Calculated properties

HSE gives the neutral point defect H<sub>i</sub> in MoS<sub>2</sub>TaTe<sub>2</sub> [Pm] (pure-element reservoirs, 24-atom supercell) (remark: doubtful: it includes the strain energy of another functional's geometry) an energy of formation of -0.32 eV.

optB88-vdW predicts that the neutral point defect V<sub>Ti</sub> (site 2 of 2) in IrO<sub>8</sub>Ti<sub>2</sub>W [Cmm2] (pure-element reservoirs, 24-atom supercell) (remark: doubtful: it includes the strain energy of another functional's geometry) has an energy of formation of 8.36 eV.

vdW-DF3-opt1 gives the neutral point defect Cu<sub>i</sub> in Cu<sub>3</sub>FS<sub>3</sub>Te [R3m] (pure-element reservoirs, 32-atom supercell) (remark: doubtful: it includes the strain energy of another functional's geometry) an energy of formation of 0.71 eV.

r²SCAN predicts that the neutral point defect V<sub>Ru</sub> in AlMo<sub>5</sub>PtRu [Pmm2] (pure-element reservoirs, 32-atom supercell) has an energy of formation of 2.70 eV.

MACE-MPA-0 (machine-learned potential) predicts that a neutral Pd vacancy (site 3 of 5) in Pd12AuSn3 [P4/mmm] (32-atom cell, from the pure elements) has an energy of formation of 1.01 eV.

MACE-MPA-0 (machine-learned potential) gives a neutral H interstitial in ScGaAlN3 [Cmc21] (24-atom cell, from the pure elements) an energy of formation of 0.60 eV.

r²SCAN predicts that the neutral point defect V<sub>Al</sub> in AlGaHf<sub>4</sub>N<sub>2</sub> [P-6m2] (pure-element reservoirs, 32-atom supercell) has an energy of formation of 3.23 eV.

r²SCAN gives a neutral Cu interstitial in GeO2 [Ima2] (36-atom cell, Ge-rich) an energy of formation of 2.62 eV.

GGA-PBEsol predicts that a neutral Fe vacancy (8-fold site) in Fe3Co4Si [I4/mmm] (32-atom cell, from the pure elements) has an energy of formation of 1.20 eV.

MACE-MPA-0 (machine-learned potential) predicts that a neutral Se vacancy in a sheet of Ni2SeS3 (36-atom cell, from the pure elements) has an energy of formation of 0.42 eV.

HSE gives a neutral Pt-on-Ag antisite in Pt2AgSe4 [P2/m] (28-atom cell, from the pure elements) (remark: doubtful: it includes the strain energy of another functional's geometry) an energy of formation of 1.07 eV.

r²SCAN gives a neutral Ba vacancy in Ba2SrB2O6 [C2/m] (33-atom cell, from the pure elements) an energy of formation of 8.49 eV.

optB88-vdW gives the neutral point defect V<sub>Ga</sub> in Al<sub>2</sub>GaSb<sub>3</sub> [P2] (pure-element reservoirs, 24-atom supercell) (remark: doubtful: it includes the strain energy of another functional's geometry) an energy of formation of 2.17 eV.

PET-OMat-S (machine-learned potential) predicts that the neutral point defect Te<sub>Cd</sub> (site 2 of 4) in Cd<sub>4</sub>Se<sub>7</sub>TeZn<sub>4</sub> [Pm] (pure-element reservoirs, 32-atom supercell) has an energy of formation of 2.61 eV.

r²SCAN predicts that a neutral Ba-on-Bi antisite in BaAu3Bi3 [P63/m] (28-atom cell, from the pure elements) has an energy of formation of -1.97 eV.

GGA-PBEsol gives the neutral point defect Y<sub>i</sub> in CFe<sub>2</sub>Ge<sub>2</sub>ScY [Cm] (pure-element reservoirs, 28-atom supercell) an energy of formation of 4.00 eV.